At the r2SCAN+rVV10 level, SrAu2BiSb [P21/m] shows a plasma frequency of 3.92 eV, a rms Fermi velocity of 8.49 ×10⁵ m/s, a resistivity times mean free path of 28.6 ×10⁻¹⁶ Ω m², a lowest plasma frequency of 1.90 eV, a highest plasma frequency of 4.68 eV and a resistivity times mean free path along best axis of 19.7 ×10⁻¹⁶ Ω m². At the DFT-r2SCAN level, GaMg3Pt12 [No. 123] shows a states at the Fermi level per eV per atom of its element (Pt 5d) of 0.87, a states at the Fermi level per eV per atom of its element (Ga 4s) of 0.15 and a states at the Fermi level per eV per atom of its element (Ga 4p) of 0.13. According to DFT-r2SCAN, GePSc2 [No. 166] has a states at the Fermi level per eV per atom of its element (Sc 3d) of 0.38, a states at the Fermi level per eV per atom of its element (Ge 4s) of 0.005, a states at the Fermi level per eV per atom of its element (Ge 4p) of 0.53 and a states at the Fermi level per eV per atom of its element (P 3p) of 0.047. According to DFT-r2SCAN, Al3RhY4 [No. 25] has a resistivity times mean free path along worst axis of 63.5 ×10⁻¹⁶ Ω m² and a spin polarisation of current of 5 %.